First-principles data

- clean Co(0001) surface, surface Co atom (bonded to H and 9 Co, and to C of the adsorbate; level with the adsorbate-free surface's top heavy atom; one of 2 alike) beside intact adsorbed MgCp2, coverage = 1.19/nm2: PBEsol ΔSCF on r2SCAN+rVV10 geometries (remark: its lab check passed, but had no case like this; partly dissociated, with a bond stretched by over 18%; at best metastable, as a reacted form is lower; about the mean of a spin-split line) ΔBE(Co 2p3/2) vs. the substrate peak -0.18 eV